r2SCAN molecular dynamics run on initially clean MgO(100) in which O is replaced by 2 Cl, 0.7 per square nanometre, recoil ejection of Mg from the surface, 0 K, 1.41 nm² cell, one trajectory: Mg kicked outward along the normal with 12.66 eV, 4 Mg-O and 1 Mg-Cl bonds to the surface, 2.45 Å below the topmost atom finished: site-projected magnetic moment of the Mg (atomic spheres) at 5.43 fs = 0.00 Bohr magnetons, site-projected magnetic moment of the Mg (atomic spheres) at 11.16 fs = 0.00 Bohr magnetons, site-projected magnetic moment of the Mg (atomic spheres) at 16.38 fs = 0.00 Bohr magnetons, site-projected magnetic moment of the Mg (atomic spheres) at 23.49 fs = 0.00 Bohr magnetons, site-projected magnetic moment of the Mg (atomic spheres) at 32.1 fs = 0.13 Bohr magnetons, site-projected magnetic moment of the Mg (atomic spheres) at 40.68 fs = 0.20 Bohr magnetons